The (0001) face of SnNbS2 in P63/mmc, #194 was studied in r2SCAN, where its r2SCAN molecular adsorption energy of H2O equals -0.06 eV.
The (111) face of CaIn2Bi in P4/mmm, #123 was studied in r2SCAN, where its r2SCAN molecular adsorption energy of H2O equals -0.77 eV.
The (101) face of NP-LaPtSn was studied in r2SCAN, where its r2SCAN molecular adsorption energy of H2O equals -0.96 eV.
The (110) surface of Cu12As4S13 in I-43m was studied in r2SCAN, where its r2SCAN molecular adsorption energy of H2O equals -0.53 eV.
Within r2SCAN, the (01-18) face of Ti3WC4 in R-3m, #166 is found to have a r2SCAN molecular adsorption energy of H2O of -0.66 eV.
Within r2SCAN, the (111) face of ScTl3 in Pm-3m, #221 is found to have a r2SCAN molecular adsorption energy of H2O of -0.84 eV.
Within r2SCAN, the (100) face of Nb14S5 in Pnma, #62 is found to have a r2SCAN molecular adsorption energy of H2O of -0.89 eV.
Within r2SCAN, the (111) surface of NbWB in Cmcm is found to have a r2SCAN molecular adsorption energy of H2O of -0.93 eV.
The (010) surface of GeNb3Te6 in Pnma was studied in r2SCAN, where its r2SCAN molecular adsorption energy of H2O equals -0.10 eV.
Within r2SCAN, the (001) face of MgHf4N5 in I4/m, #87 is found to have a r2SCAN molecular adsorption energy of H2O of -0.69 eV.
The (011) face of TiAsTe in Immm, #71 was studied in r2SCAN, where its r2SCAN molecular adsorption energy of H2O equals -0.45 eV.
The (110) face of Fe2Ni5Ga in Fmmm, #69 was studied in r2SCAN, where its r2SCAN molecular adsorption energy of H2O equals -0.56 eV.
Within r2SCAN, the (011) face of Dy3Cu6Sn5 in Immm, #71 is found to have a r2SCAN molecular adsorption energy of H2O of -0.98 eV.
The (20-1) surface of RuGe2 in C2/m was studied in r2SCAN, where its r2SCAN molecular adsorption energy of H2O equals -0.26 eV.
Within r2SCAN, the (10-13) face of CrNi3Sb4 in P-3m1, #164 is found to have a r2SCAN molecular adsorption energy of H2O of -0.81 eV.
Within r2SCAN, the (11-20) face of NbW4 in R-3m, #166 is found to have a r2SCAN molecular adsorption energy of H2O of -0.83 eV.
Within r2SCAN, the (110) face of Fe8Ni in I4/mmm, #139 is found to have a r2SCAN molecular adsorption energy of H2O of -0.50 eV.
The (10-14) face of TiNbC2 in R-3m, #166 was studied in r2SCAN, where its r2SCAN molecular adsorption energy of H2O equals -0.59 eV.
Within r2SCAN, the (31-1) face of Zr4N3 in C2/m, #12 is found to have a r2SCAN molecular adsorption energy of H2O of -0.74 eV.
Within r2SCAN, the (01-1) face of AlVO4 in P-1, #2 is found to have a r2SCAN molecular adsorption energy of H2O of -1.62 eV.
The (12-1) face of Ag2NiMnO4 in P2/c, #13 was studied in r2SCAN, where its r2SCAN molecular adsorption energy of H2O equals -0.48 eV.
The (110) surface of Ti2TaMo2 in I4/mmm was studied in r2SCAN, where its r2SCAN molecular adsorption energy of H2O equals -0.86 eV.
The (121) face of ZrVW in Imma, #74 was studied in r2SCAN, where its r2SCAN molecular adsorption energy of H2O equals -1.02 eV.
The (110) surface of Ti2NbAl in Cmcm was studied in r2SCAN, where its r2SCAN molecular adsorption energy of H2O equals -1.04 eV.